Computed values

r2SCAN + one-dimensional multiphonon theory with HSE06 coupling gives C-site B next to Si-site Mg in 4H-silicon carbide (C(k) and Si(k) sites, spin moment 2 μB in the +1 charge state and 1 μB in the 0 charge state, with the 0 state in a metastable geometry) (remark: one charge is never the lowest (negative U); from an extrapolated curve; other routes probably dominate; such values missed their lab check badly, and real capture can be far faster) an electron-capture cross section of the +1 charge state at 300 K, direct multiphonon process of 6.7e-16 cm².